| Formula | System | Functional | Remark | log10 of the reaction rate per free site in s⁻¹ from the gas phase at 1 Torr and 25 °C | log10 of the reaction rate per free site in s⁻¹ from the gas phase at 1 Torr and 250 °C | log10 of the reaction rate per free site in s⁻¹ from the gas phase at 1 Torr and 600 °C |
|---|---|---|---|---|---|---|
| dimerized Si0.5Ge0.5(100)-(2×1) with all dimer atoms singly capped by chlorine | etch step (*Ge)2(*GeCl)SiCl + HCl(g) → (*Ge)2SiCl2 + *GeHCl (HCl breaking the Si-Ge dimer bond), reacting Si: initial d(Si-Cl) = 2.04 Å, d(Si-Ge) = 2.38, 2.39, 2.46 Å, 2.46 Å bond broken, 1.22 nm² supercell | transition-state theory on RPBE//r²SCAN+rVV10 | r2SCAN+rVV10 missed its lab check on barriers; one random arrangement of the alloy | -34.5 | -18.4 | -9.7 |